Calculated properties

Sc8S4AsSe7 (C2, #5), two solute atoms far from each other by SevenNet-l3i5 (machine-learned potential) (remark: doubtful: the cell, or its vacuum, may be too small for this result) → energy change ΔE on forming the pair from isolated defects 0.006 eV
Sc3Hf9Al22Ga2 (P1, #1), near pair by SevenNet-l3i5 (machine-learned potential) (remark: doubtful: the cells may differ in a second way, such as a distortion that only some of them made, so their differences needn't come from the stated change) → energy change ΔE on forming the pair from isolated defects -0.034 eV